Computed values

When an O atom (bonded to 2 In and 1 Ga; 3.11 Å from the defect) at an O vacancy with one H 2.3 Å away (charge +1; as H on metal; the missing O was bonded to 1 In, 1 Ga and 2 Zn; the metals nearest to the vacant site are Ga at 2.0 Å, Zn at 2.2 Å, Zn at 2.4 Å, In at 3.0 Å and Ga at 3.1 Å) in a-InGaZnO$_{4}$ is calculated with r²SCAN (remark: such values missed their lab check; a learned potential made the glass), the NQCC C_Q for ¹⁷O is 4.03 MHz and the η (EFG) is 0.29. We ran HSE06 on r2SCAN geometries on an O atom (bonded to 1 In and 2 Ga; 2.96 Å from the defect) at interstitial H (charge -1; as H on metal; nearest metals Ga at 1.6 Å, Ga at 2.1 Å, In at 2.9 Å, Ga at 3.0 Å and Ga at 3.0 Å) in amorphous oxide of In and Ga in the atomic ratio 1:5 (remark: such values missed their lab check; a learned potential made the glass; usually not the lowest form at this charge) and found that its NQCC C_Q for ¹⁷O is 4.10 MHz. When an O atom (bonded to 3 In and 1 Zn at 2.01 to 2.26 Å) in amorphous In-Zn oxide (In:Zn = 2:1) (defect-free, quenched sample 6) is calculated with r²SCAN (remark: such values missed their lab check; a learned potential made the glass), the NQCC C_Q for ¹⁷O is 2.19 MHz and the η (EFG) is 0.11. We ran HSE06 on r2SCAN geometries on an O atom (bonded to 4 In at 2.07 to 2.36 Å) (the higher in coupling of 2 such) in amorphous oxide of In and Zn in the atomic ratio 5:1 (non-defective cell, melt-quench realization 3) (remark: such values missed their lab check; a learned potential made the glass; the sign means little, as η is near 1) and found that its NQCC C_Q for ¹⁷O is 2.46 MHz. When an O atom (bonded to 3 Ga; 3.85 Å from the defect) at interstitial H (charge +1; as a hydroxyl; nearest metals Ga at 2.3 Å, Ga at 2.6 Å, Ga at 2.7 Å, Ga at 2.7 Å and Ga at 2.9 Å) in a-Ga$_{2}$O$_{3}$ is calculated with r²SCAN (remark: such values missed their lab check; a learned potential made the glass), the NQCC C_Q for ¹⁷O is 5.82 MHz and the η (EFG) is 0.31. We ran LAK on r2SCAN geometries on an O atom (neighbours Ga at 1.82 Å (which has 4 O), Ga at 1.84 Å (3 O), Ga at 1.88 Å (5 O); 2.59 Å from the defect) at an O vacancy holding two H (charge 0; as two H on metals; the missing O was bonded to 3 Ga; nearest metals Ga at 1.7 Å, Ga at 1.9 Å, Ga at 2.3 Å, Ga at 3.3 Å and Ga at 3.4 Å) in amorphous oxide of Ga and Zn in the atomic ratio 5:1 (remark: such values missed their lab check; a learned potential made the glass) and found that its NQCC C_Q for ¹⁷O is 4.69 MHz and its η (EFG) is 0.85. When an O atom (bonded to 4 Zn at 1.92 to 2.00 Å) (the higher in coupling of 2 such) in amorphous Ga-Zn oxide (Ga:Zn = 1:5) (defect-free, quenched sample 7) is calculated with HSE06 on r2SCAN geometries (remark: such values missed their lab check; a learned potential made the glass), the NQCC C_Q for ¹⁷O is 4.18 MHz. We ran HSE06 on r2SCAN geometries on an O atom (bonded to 3 Ga and 1 Zn at 1.89 to 2.08 Å) in amorphous oxide of Ga and Zn in the atomic ratio 2:1 (non-defective cell, melt-quench realization 5) (remark: such values missed their lab check; a learned potential made the glass) and found that its NQCC C_Q for ¹⁷O is -1.85 MHz. When an O atom (bonded to 1 In and 2 Ga at 1.83 to 2.17 Å) in amorphous In-Ga oxide (In:Ga = 3:1) (defect-free, quenched sample 6) is calculated with r²SCAN (remark: such values missed their lab check; a learned potential made the glass), the NQCC C_Q for ¹⁷O is 4.66 MHz and the η (EFG) is 0.87. We ran HSE06 on r2SCAN geometries on an O atom (bonded to 3 Ga at 1.82 to 2.02 Å) in amorphous oxide of In and Ga in the atomic ratio 1:2 (non-defective cell, melt-quench realization 3) (remark: such values missed their lab check; a learned potential made the glass) and found that its NQCC C_Q for ¹⁷O is 5.01 MHz. When an O atom (bonded to 4 In at 2.07 to 2.30 Å) (the lower in coupling of 2 such) in amorphous In2O3 (defect-free, quenched sample 5) is calculated with HSE06 on r2SCAN geometries (remark: such values missed their lab check; a learned potential made the glass), the NQCC C_Q for ¹⁷O is -3.24 MHz. We ran r²SCAN on an O atom (bonded to 1 In and 2 Ga; 3.64 Å from the defect) at interstitial H (charge +1; as a hydroxyl; nearest metals Ga at 2.5 Å, Ga at 2.5 Å, Ga at 2.8 Å, Ga at 2.8 Å and In at 3.0 Å) in amorphous In-Ga-Zn oxide (In:Ga:Zn = 1:4:1) (remark: such values missed their lab check; a learned potential made the glass) and found that its NQCC C_Q for ¹⁷O is 4.75 MHz and its η (EFG) is 0.17. We ran HSE06 on r2SCAN geometries on an O atom (bonded to 2 In and 2 Zn; 2.83 Å from the defect) at an O vacancy holding one H (charge +1; as H on metal; the missing O was bonded to 4 Zn; nearest metals Zn at 1.9 Å, Zn at 1.9 Å, Zn at 1.9 Å, Zn at 2.2 Å and Ga at 3.4 Å) in In-Ga-Zn oxide (amorphous, 5:1:6 metal atomic ratio) (remark: such values missed their lab check; a learned potential made the glass; the sign means little, as η is near 1) and found that its NQCC C_Q for ¹⁷O is -4.36 MHz. When an O atom (bonded to 2 In and 2 Zn; 3.60 Å from the defect) at interstitial H (charge +1; as a hydroxyl; nearest metals Zn at 2.4 Å, In at 2.5 Å, Zn at 2.6 Å, Ga at 2.8 Å and Zn at 3.5 Å) in In-Ga-Zn oxide (amorphous, 1:3:2 metal atomic ratio) is calculated with r²SCAN (remark: such values missed their lab check; a learned potential made the glass), the NQCC C_Q for ¹⁷O is -1.74 MHz and the η (EFG) is 0.27. When an O atom (bonded to 3 In and 1 Ga at 1.87 to 2.26 Å) in amorphous oxide of In and Ga in the atomic ratio 2:1 (non-defective cell, melt-quench realization 6) is calculated with r²SCAN (remark: such values missed their lab check; a learned potential made the glass), the NQCC C_Q for ¹⁷O is 1.63 MHz and the η (EFG) is 0.62. We ran r²SCAN on an O atom (bonded to 3 In and 1 Ga; 2.65 Å from the defect) at an O vacancy with one H 3.2 Å away (charge -1; as H on metal; the missing O was bonded to 3 In and 1 Ga; the metals nearest to the vacant site are Ga at 1.7 Å, In at 1.8 Å, In at 2.5 Å, Ga at 3.6 Å and Ga at 3.7 Å) in amorphous oxide of In and Ga in the atomic ratio 1:1 (remark: such values missed their lab check; a learned potential made the glass; metals trap two of the electrons, and in HSE06 such forms are almost never as stable as charge +1) and found that its NQCC C_Q for ¹⁷O is -1.96 MHz and its η (EFG) is 0.80. We ran r²SCAN on an O atom (bonded to 3 In and 1 Zn; 2.74 Å from the defect) at an O vacancy (charge +2; the missing O was bonded to 3 In and 1 Ga; nearest metals In at 2.4 Å, In at 2.4 Å, In at 2.5 Å, Ga at 2.6 Å and Ga at 2.6 Å) in In-Ga-Zn oxide (amorphous, 2:3:1 metal atomic ratio) (remark: such values missed their lab check; a learned potential made the glass; includes a lasting rearrangement of the glass; the sign means little, as η is near 1) and found that its NQCC C_Q for ¹⁷O is -2.54 MHz and its η (EFG) is 0.91. We ran LAK on r2SCAN geometries on an O atom (bonded to 1 Ga and 3 Zn; 3.26 Å from the defect) at interstitial H (charge +1; as a hydroxyl; nearest metals In at 2.7 Å, In at 2.8 Å, Zn at 2.8 Å, Zn at 2.8 Å and Ga at 3.1 Å) in amorphous In-Ga-Zn oxide (In:Ga:Zn = 2:1:3) (remark: such values missed their lab check; a learned potential made the glass; includes a lasting rearrangement of the glass) and found that its NQCC C_Q for ¹⁷O is -1.00 MHz. When an O atom (bonded to 1 In and 3 Zn; 3.50 Å from the defect) at an O vacancy (charge +2; the missing O was bonded to 5 Zn; nearest metals Zn at 2.0 Å, Zn at 2.1 Å, Zn at 2.1 Å, Zn at 2.5 Å and Zn at 2.5 Å) in amorphous In-Zn oxide (In:Zn = 1:2) is calculated with LAK on r2SCAN geometries (remark: such values missed their lab check; a learned potential made the glass; includes a lasting rearrangement of the glass), the NQCC C_Q for ¹⁷O is 1.67 MHz. We ran HSE06 on r2SCAN geometries on an O atom (bonded to 3 In; 2.87 Å from the defect) at an O vacancy holding one H (charge +1; as H on metal; the missing O was bonded to 2 In and 2 Zn; nearest metals In at 1.9 Å, Zn at 2.0 Å, Zn at 2.4 Å, In at 2.6 Å and Ga at 3.5 Å) in In-Ga-Zn oxide (amorphous, 5:1:3 metal atomic ratio) (remark: such values missed their lab check; a learned potential made the glass) and found that its NQCC C_Q for ¹⁷O is 5.28 MHz. When an O atom (bonded to 4 In; 2.79 Å from the defect) at an O vacancy (charge 0; the missing O was bonded to 4 In; nearest metals In at 1.6 Å, In at 1.9 Å, In at 2.0 Å, In at 2.7 Å and In at 3.6 Å) in In-Ga-Zn oxide (amorphous, 4:1:1 metal atomic ratio) is calculated with HSE06 on r2SCAN geometries (remark: such values missed their lab check; a learned potential made the glass), the NQCC C_Q for ¹⁷O is -2.93 MHz. We ran HSE06 on r2SCAN geometries on an O atom (bonded to 2 Ga and 1 Zn at 1.84 to 1.97 Å) (the lower in coupling of 2 such) in amorphous oxide of Ga and Zn in the atomic ratio 1:1 (non-defective cell, melt-quench realization 3) (remark: such values missed their lab check; a learned potential made the glass) and found that its NQCC C_Q for ¹⁷O is 6.18 MHz. When an O atom (bonded to 1 Ga and 2 Zn; 3.36 Å from the defect) at an O vacancy holding one H (charge -1; as H on metal; the missing O was bonded to 2 Ga and 1 Zn; nearest metals Zn at 1.8 Å, Ga at 1.9 Å, Ga at 2.1 Å, Zn at 2.7 Å and Ga at 3.4 Å) in amorphous oxide of Ga and Zn in the atomic ratio 1:2 is calculated with LAK on r2SCAN geometries (remark: such values missed their lab check; a learned potential made the glass; metals trap two of the electrons, and in HSE06 such forms are almost never as stable as charge +1), the NQCC C_Q for ¹⁷O is 4.94 MHz. We ran HSE06 on r2SCAN geometries on an O atom (bonded to 2 In and 1 Zn at 1.92 to 2.13 Å) in In-Ga-Zn oxide (amorphous, 2:1:2 metal atomic ratio) (non-defective cell, melt-quench realization 6) (remark: such values missed their lab check; a learned potential made the glass) and found that its NQCC C_Q for ¹⁷O is 3.07 MHz. When an O atom (bonded to 1 In and 3 Zn; 3.01 Å from the defect) at an O vacancy (charge +2; the missing O was bonded to 4 Zn; nearest metals Zn at 1.7 Å, Zn at 2.4 Å, Zn at 2.7 Å, Zn at 2.9 Å and In at 3.1 Å) in amorphous oxide of In and Zn in the atomic ratio 1:5 is calculated with HSE06 on r2SCAN geometries (remark: such values missed their lab check; a learned potential made the glass; includes a lasting rearrangement of the glass; the sign means little, as η is near 1), the NQCC C_Q for ¹⁷O is -2.94 MHz. We ran LAK on r2SCAN geometries on an O atom (bonded to 1 In, 1 Ga and 2 Zn; to 1 In, 1 Ga and 1 Zn without the defect; 2.37 Å from the defect) at an O vacancy holding one H (charge +1; as H on metal; the missing O was bonded to 2 In, 1 Ga and 1 Zn; nearest metals Ga at 1.8 Å, Zn at 2.3 Å, In at 2.6 Å, In at 2.9 Å and In at 3.1 Å) in In-Ga-Zn oxide (amorphous, 3:1:1 metal atomic ratio) (remark: such values missed their lab check; a learned potential made the glass) and found that its NQCC C_Q for ¹⁷O is 3.13 MHz. We ran r²SCAN on an O atom (of a hydroxyl; neighbours In at 2.17 Å (which has 6 O), Ga at 2.28 Å (6 O), In at 2.35 Å (5 O); H at 0.979 Å; 0.98 Å from the defect) at interstitial H (charge -1; as a hydroxyl; nearest metals In at 2.5 Å, In at 2.7 Å, In at 2.8 Å, Ga at 2.8 Å and Ga at 2.9 Å) in In-Ga-Zn oxide (amorphous, 10:1:1 metal atomic ratio) (remark: such values missed their lab check; a learned potential made the glass; it may ionize in a larger cell; metals trap two of the electrons, and in HSE06 such forms are almost never as stable as charge +1) and found that its NQCC C_Q for ¹⁷O is -5.36 MHz and its η (EFG) is 0.76.